gaseous Zr(OMe)4(CO)⁻, doublet, anion of: carbonyltetramethoxozirconium by ωB97X-D3(BJ) -> max. bond angle O-Zr-O 161 degrees